Computed values

## *CHCHCHC → *CCHCHC + *H over Ni(111)
harmonic transition-state theory on RPBE//rev-vdW-DF2 results
log10 kf(200 °C) in s⁻¹: 8.2
log10 kf(300 °C) in s⁻¹: 9.1
log10 kf(400 °C) in s⁻¹: 9.7
log10(k_rev/s⁻¹) at 300 °C, per site at unit coverages: 8.1

## elementary step RhCl(CO)* → RhCl* + CO* on Rh(111) at an Cl precoverage of 3.0 nm⁻², supercell area of 1.01 nm²
harmonic transition-state theory on r2SCAN+rVV10//rev-vdW-DF2 results
remark: the same calculation in rev-vdW-DF2 missed its lab check on clean surfaces' barriers; the saddle has no imaginary mode on a rigid slab; the slab's lower magnetic state isn't used
log10 kf(200 °C) in s⁻¹: 4.6
log10 kf(300 °C) in s⁻¹: 5.9
log10 kf(400 °C) in s⁻¹: 6.9
log10(k_rev/s⁻¹) at 300 °C, per site at unit coverages: 10.6

## the reaction Al(N(CH3)2)(CH3)* → Al(CH3)* + N(CH3)2* on Mo(110)
harmonic transition-state theory on r2SCAN+rVV10//rev-vdW-DF2 results
remark: the same calculation in rev-vdW-DF2 missed its lab check on barriers
log10 kf(200 °C) in s⁻¹: 9.1
log10 kf(300 °C) in s⁻¹: 9.7
log10 kf(400 °C) in s⁻¹: 10.1
log10(k_rev/s⁻¹) at 300 °C, per site at unit coverages: 7.2

## reaction Ru(CH3C(CH)CHC(CH2)CH3)(EtCp)* → Ru(EtCp)* + CH3C(CH)CHC(CH2)CH3* on Ru(0001)
harmonic transition-state theory on optB88-vdW//rev-vdW-DF2 results
remark: the same calculation in rev-vdW-DF2 missed its lab check on barriers; the barrier may be far too high, as the path may not begin at the reactant's lowest pose
log10 kf(200 °C) in s⁻¹: 8.7
log10 kf(300 °C) in s⁻¹: 9.4
log10 kf(400 °C) in s⁻¹: 9.9
log10(k_rev/s⁻¹) at 300 °C, per site at unit coverages: 6.5